DFT results

## ordered AlAs$_{0.5}$Sb$_{0.5}$ [P3m1, trigonal], (0001) biaxial strain, ε = -2%
GW (G0W0@PBE) results
computed direct band gap: 1.009 eV

## ordered Zr$_{0.75}$Hf$_{0.25}$O$_{2}$ [P4/mmm, tetragonal], at p = 1.5 GPa
PBE+rVV10L results
computed direct band gap: 3.401 eV